Calculated properties

formula	system	theory	remark	⁷¹Ga QCC (C_Q) [MHz]
Ga-Zn-O in the amorphous phase (Ga:Zn at. ratio 2:1)	Ga atom (bonded to 4 O; 3.99 Å from the defect) at interstitial H (charge -1; as a hydroxyl; nearest metals Ga at 2.4 Å, Zn at 2.4 Å, Zn at 2.5 Å, Ga at 3.0 Å and Ga at 3.4 Å)	LAK on r2SCAN geometries	such values missed their lab check; a learned potential made the glass; metals trap two of the electrons; includes a lasting rearrangement of the glass; the sign means little, as η is near 1	-8.4
amorphous Ga2O3	Ga atom (bonded to 4 O; to 5 O without the defect; 2.36 Å from the defect) at an O vacancy (charge +2; the missing O was bonded to 3 Ga; nearest metals Ga at 2.4 Å, Ga at 2.7 Å, Ga at 2.8 Å, Ga at 3.0 Å and Ga at 3.0 Å)	LAK on r2SCAN geometries	such values missed their lab check; a learned potential made the glass	-12.8